Simulation summary

[r²SCAN] Mo5Ta6V (Immm): bulk modulus = 227 GPa
[r²SCAN] AlMg2Rh4Si (P4/mmm): bulk modulus = 187 GPa